Task: estimate the HSE03 result for Al₂InN₁₂Sc₉ in C2/m, #12 (remark: doubtful: it includes the strain energy of another functional's geometry).
Answer: energy of mixing from Sc3InN4 and Sc3AlN4 in the R-3m structure 11.80 meV/atom